DFT results

Task: estimate the PBEsol on r2SCAN geometries result for solute Mo atoms in hexagonal vanadium(III) nitride [P6̄m2, no. 187] (rich limits set by the pure elements or spontaneous vacancies, ignoring other compounds) (remark: the same calculation in r2SCAN missed its lab check).
Answer: equilibrium activation energy of diffusion by V vacancies, from its most stable site (V-rich) 7.43 eV and equilibrium activation energy of diffusion by V vacancies, from its most stable site (N-rich) 4.67 eV